Simulation summary

ordered GeTe0.75S0.25 (R3m, rhombohedral), temperature: 300, bands: hse06, doping: 19; Boltzmann transport at a constant relaxation time (r2SCAN's bands fitted to HSE06's, with spin-orbit coupling); thermopower at 300 K for 10¹⁹ cm⁻³ hole doping within the constant scattering time approximation: 195 μV/K; hole conductivity effective mass at 300 K and a carrier concentration of 10¹⁹ cm⁻³: 0.21 m₀; Fermi surface complexity factor at a hole concentration of 10¹⁹ cm⁻³ and 300 K: 2.8; power factor S²σ at optimal hole doping at 300 K for a relaxation time of 10 fs: 17.6 μW/(cm K²); maximum p-type power factor along the best axis at 300 K (τ = 10 fs): 22.3 μW/(cm K²); best-to-worst-axis S²σ ratio at 300 K, at the hole concentration that maximizes the best-axis S²σ: 2.5
InNbI3 (P-1, triclinic); r2SCAN+rVV10; average volume per atom: 33.0 A^3/atom
TaVO5 (Cc, monoclinic); r2SCAN+U; bulk modulus B: 53 GPa
LiAuGa2Te4 (I-42m, tetragonal), temperature: 600, bands: hse06, carriers: electrons, doping: 19; r2SCAN's bands fitted to HSE06's (with spin-orbit coupling); energy gap E_g of the band structure used, at the HSE06+SOC level: 0.73 eV
Ni3ZnInGa (P-6m2, hexagonal); PBEsol; formation energy from the elements: -0.26 eV per atom
YSc3 (Cmcm, orthorhombic); PBEsol; formation energy from the elements: 0.02 eV per atom
(114) PdCdAs surface (I4/mmm, tetragonal); r²SCAN; WF: 4.53 eV
NaW3Te3 (C2/m); r2SCAN+rVV10; transport spin polarisation P_t (negative for minority spin): 0.00 %; rms Fermi velocity: 4.21 10⁵ m/s; minimum plasma frequency over all directions: 0.29 eV; resistivity scaling figure of merit ρ_0 × λ: 99.1 10⁻¹⁶ Ω m²; (ρλ)_min (best transport axis): 37.9 10⁻¹⁶ Ω m²; plasma frequency along the a axis: 0.29 eV
MgAs2 (I4122); r²SCAN; net spin moment: 0.00 μB/atom
Zn2SiF6 (Pa-3); HSE06 (remark: with a line 90% as strong at 158 cm⁻¹); position of the strongest Raman peak (HSE06): 72 cm-1
(11-24) K2HgCdSb2 surface (P-6m2, hexagonal); r2SCAN+rVV10; γ_surf: 0.45 J m-2
CaAg5 (F-43m, cubic); phonons alone in r2SCAN, at 300 K; r2SCAN electron mean free path at 300 K: 11.2 nm
AgIn6Se7 (R-3, rhombohedral); PBEsol; theoretical band gap E_g: 0.00 eV
(110) PtInTaO6 surface (P4_2nm, tetragonal); r²SCAN; γ_surf: 1.34 J m-2
Sr9Y2O12 (P-3m1, trigonal); r2SCAN+rVV10; average volume per atom: 16.2 A^3/atom
scheelite-type lithium scandium tetrafluoride; r²SCAN; volumetric mass density: 3.42 g/cm^3; energy above the convex hull of competing phases: -9 meV atom⁻¹; cohesive energy per atom: 5.42 eV per atom